Computed values

* single Cu adatom on bare rutile TiO2(110): r2SCAN+rVV10 (remark: may depend on the cell and k-mesh; depends on the slab's thickness) d(ad–O), shortest, most stable site 1.84 Å, adatom height at the lowest-energy site, relative to the outermost atom of the clean surface 1.10 Å, Bader charge at the lowest-energy site 0.78 e, adatom spin moment magnitude (Hirshfeld) at the preferred adsorption site 0.00 Bohr magnetons
* W (Im3̄m), [001] step on the (110) surface, unreconstructed, monatomic step, from vicinal (310), terrace width 4.5 Å: LDA on rescaled PBEsol geometries (remark: the same calculation in r2SCAN+rVV10 missed its lab check) step energy per repeat unit along the edge 904 meV, formation energy per unit length of step edge 287.9 meV/Å
* N₂ adsorbed on Al₃Sc(111) exposing both Al and Sc atoms: detailed balance with unit sticking on r2SCAN+rVV10//rev-vdW-DF2 (remark: the same calculation in rev-vdW-DF2 missed its lab check on binding energies) desorption rate constant at 200 °C, log10(k/s⁻¹) 7.4, desorption rate constant at 300 °C, log10(k/s⁻¹) 9.1, desorption rate constant at 400 °C, log10(k/s⁻¹) 10.2
* Si₂₈B₆P₄O₇₅ model of BPSG with three B and two P for every 14 Si, one Ne atom, lowest-energy interstitial site of one cell, centre 3.05 Å from the nearest pristine host atom, shortest contact with the host Ne···O 3.05 Å: r2SCAN on r2SCAN+rVV10 geometries (remark: not checked against measurements; the glass is a bond-switching model) solution energy (relative to the free gas, negative if bound) -0.08 eV
* gas-phase dissociation GeH2(NMe2)2⁺ → GeH2(NMe2)⁺ + NMe2: ωB97M-V//ωB97X-D3(BJ) (remark: not checked against measurements) ΔE_diss(0 K) 1.99 eV
* HF-covered hydroxylated α-Al₂O₃(0001) (bridging OH 15.3 nm⁻², HF 4.4 nm⁻²), reaction HF(g) → HF(surface, split or whole), 1.37 nm² surface cell: r2SCAN+rVV10 (remark: not checked against measurements; a rebuilt layer, which a real surface needn't reach) avg. reaction energy, zero to current coverage -1.35 eV, mean energy change of the reaction on going from 2.9 nm⁻² to this coverage -1.32 eV
* N₂H₄ adsorbed on the Mo/N-terminated (001) surface of β-Mo₂N: RPBE//rev-vdW-DF2 (remark: the same calculation in rev-vdW-DF2 missed its lab check on binding energies) G_ads (harmonic), 10 Pa, 200 °C 0.48 eV, G_ads (harmonic), 10 Pa, 300 °C 0.74 eV, G_ads (harmonic), 10 Pa, 400 °C 1.00 eV
* SiF₂(CH₃)₂* on Mo(110): detailed balance with unit sticking on optB88-vdW//rev-vdW-DF2 (remark: the same calculation in rev-vdW-DF2 missed its lab check on binding energies) desorption rate constant at 200 °C, log10(k/s⁻¹) 10.6, desorption rate constant at 300 °C, log10(k/s⁻¹) 11.4, desorption rate constant at 400 °C, log10(k/s⁻¹) 12.0
* AlSb, C-for-Sb substitution (C_Sb), -1 charge state, excluding phonon scattering by free carriers: HSE06 (partly with r2SCAN force constants) + T-matrix and Boltzmann transport (remark: the same calculation in r2SCAN missed its lab check on dopants that give free carriers; the defect's scattering is probably a little low) lattice heat conductivity for 1 × 10¹⁷ defects per cubic centimetre at room temperature 68.2 W/m·K, lattice thermal conductivity at room temperature for a defect concentration of 1 × 10¹⁸ cm⁻³ 65.4 W/m·K, lattice heat conductivity for 1 × 10¹⁹ defects per cubic centimeter at room temperature 51.0 W/m·K, phononic thermal conductivity at room temperature with 1 × 10²⁰ defects per cubic centimeter 26.4 W/m·K, phonon thermal conductivity at room temperature and a defect density of 1 × 10²¹ cm⁻³ 9.86 W/m·K
* amorphous ternary oxide containing indium and zinc in a mole ratio of 1 to 5, O atom (bonded to 1 In and 3 Zn; 3.12 Å from the defect) (the higher in coupling of 2 such) at an O vacancy (charge 0; the missing O was bonded to 3 In; nearest metals In at 1.8 Å, In at 1.9 Å, In at 2.3 Å, Zn at 3.1 Å and Zn at 3.2 Å): LAK on r2SCAN geometries (remark: such values missed their lab check; a learned potential made the glass; the sign means little, as η is near 1) ¹⁷O C_Q 2.36 MHz
* amorphous WO₃, OH coverage 4.1 nm⁻² (native WOx model), reaction MoCl5 → MoCl4* + Cl* at a full inhibitor layer of (dimethylamino)trimethylsilane (bound by SiMe3(NMe2) + H* → SiC3H9* + C2H7N; 2.7 per nm²), 1.46 nm² supercell: rev-vdW-DF2//r2SCAN+rVV10 (remark: not checked against measurements; a higher saddle may lie on the way; an unconfirmed saddle; one patch of a glass that a learned potential made) ETS − E(separated reactants) 0.74 eV, activation energy from the adsorbed state 1.18 eV, ETS(inhibited) − ETS(uninhibited), each at its best site 1.29 eV
* non-crystalline SiO₂ with 4.1 surface OH groups per square nanometer, bis(ethylbenzene)molybdenum adsorbed on a full inhibitor layer of butylphosphonic acid (bound by BuPO3H2 + OH* → PC4H10O3* + H2O; 3.4 per nm²), less one molecule per cell,, 1.45 nm² supercell: transition-state theory on rev-vdW-DF2//r2SCAN+rVV10 (remark: not checked against measurements; a better pose may have been missed; one patch of a glass that a learned potential made; the slab has a lower form; with estimated vibrations) Arrhenius activation energy for molecular desorption (250 °C) 0.72 eV, log10 k_des (k_des in s⁻¹) for desorption of the intact molecule at 150 °C 9.8, log10 k_des (k_des in s⁻¹) for desorption of the intact molecule at 250 °C 11.5, log10 k_des (k_des in s⁻¹) for desorption of the intact molecule at 350 °C 12.6
* the gas-phase ligand exchange WH2Cp2 + Zn(C2H5)2 → WH(C2H5)Cp2 + ZnH(C2H5): ωB97X-D3(BJ) W–H bond distance (reacting bond, first reactant) 1.70 Å, Mayer bond index for the W-H bond that reacts in the first reactant 0.90, Hirshfeld atomic charge on tungsten in reactant 1 0.17 e, internuclear distance of the reacting Zn–C bond in the second reactant 1.96 Å, Mayer bond index for the Zn-C bond that reacts in the second reactant 0.97, Hirshfeld charge at the Zn center of the second reactant 0.48 e
* clean (111) facet of Pt, H2 adsorbed, 1.07 nm² supercell, gas pressure 10 Pa: transition-state theory on rev-vdW-DF2//r2SCAN+rVV10 (remark: this method missed its lab check on desorption; its electronic state is in doubt) lg θeq for molecular adsorption at 250 °C, with no reactions considered -6.1
* Si dangling bond back-bonded to two Si and one O near the HfSiO₄/Si(001) interface, 0.7 Å into the Si from interface 1, the upper (001) face of Si against HfSiO4, total charge 0, reaction: Si• + H2 → Si-H + H: r2SCAN (remark: one path at one site in one model; the released atom ends up bonded, not free; the products have a lower arrangement; the same calculation in HSE06 missed its lab check) final-state energy, EFS, with the bare neutral dangling bond and H₂ in the gas phase as the energy zero 0.03 eV
* the gas-phase dissociation BEtCl2 → BCl2 + C2H5: ωB97M-V//ωB97X-D3(BJ) (remark: not checked against measurements) BDE(0 K) 4.47 eV
* the reaction SiH3SiH2SiH2* → SiH3SiH2* + SiH2* on Si-terminated NbSi2(10-12): rev-vdW-DF2 (remark: not checked against measurements) ΔEr (each adsorbed species calculated separately) -0.60 eV
* GaInO₄Zn (P2/m), Se-for-O substitution (Se_O), ordered-cation cell, O site, neighbours 2 Ga + 2 Zn, d_avg = 2.03 Å, M = 1 μB (q = +1), M = 0 μB (q = 0), metastable at q = 0: HSE06 + one-dimensional multiphonon theory (remark: one charge is never the lowest (negative U); other routes probably dominate; depends on where the coupling is taken; such values missed their lab check badly, and real capture can be far faster) direct NMP electron capture cross section, 300 K, charge state +1 3.1e-18 cm², direct NMP electron capture cross section, 150 K, charge state +1 7.9e-19 cm², direct NMP electron capture cross section, 450 K, charge state +1 1.1e-17 cm², electron trapping coefficient at room temperature via direct multiphonon emission, trap charge state +1 prior to capture 7.3e-11 cm³/s, local Arrhenius activation energy of the electron-capture cross-section σn at about 300 K, trap charge +1 before capture 0.07 eV
* OZn, H interstitial defect complexed with a N-for-O substitution (Hᵢ–N_O), charge 0, atom: O with 4 Zn at 1.97 to 1.99 Å, 2.8 Å from the defect: PBEsol ΔSCF on r2SCAN geometries (remark: such values missed their lab check) O 1s binding energy shift with respect to the pristine bulk -0.08 eV
* a free-standing (110) film of 6 cation layers cut from monoclinic (P21/c) Hf0.5Zr0.5O2, Hf and Zr in alternate planes, bare: r2SCAN+rVV10 (remark: not checked against measurements) mean surface M–(μ_2-O) bond distance 1.98 Å, average net atomic charge (Bader) of surface oxygen with 2 cation neighbors -1.25 e, mean surface M–(μ_3-O) bond distance 2.11 Å, average net atomic charge (Bader) of surface oxygen with 3 cation neighbors -1.31 e
* (0001)-oriented 4H-SiC with a single OH attached to every outermost silicon atom, F atom (in HF, which has no bond to the surface; bonded to H; accepting an H bond from O, donating an H bond to O) of reacted F2 (split into F (on Si) and HF (with H from the slab, with no bond to the surface)), θ = 1.02 nm⁻²: r2SCAN+rVV10 (remark: an idealized termination; other products may be lower) d(F–H) 0.97 Å, H···A hydrogen-bond length (accepted from O) 1.64 Å, H-bond distance between its own H and the accepting O atom 1.49 Å, vertical offset Δz from the highest non-H atom of the pre-adsorption surface 1.8 Å
* gas-phase formation of AlH(CH₃)Cl and SiH₂ClCH₃ from AlH(CH₃)₂ and SiH₂Cl₂ via ligand exchange: PBE0-D3(BJ)//ωB97X-D3(BJ) (remark: not checked against measurements) 298 K reaction enthalpy -82.2 kJ mol⁻¹
* HfO₂:Ca,Nb (3.12 and 6.25 cat%, respectively) in the monoclinic P21/c phase, relaxed lattice parameters and positions (zero stress), one Hf₂₉Nb₂CaO₆₄ SQS, no configurational averaging: HSE06 (remark: not checked against measurements) calculated VBM–CBM gap (counting any defect levels) 4.60 eV
* surface reaction CH₂C(ads) + O(ads) → CHC(ads) + OH(ads) on Ir(111): RPBE//rev-vdW-DF2 activation barrier with respect to the separately adsorbed reactants 1.65 eV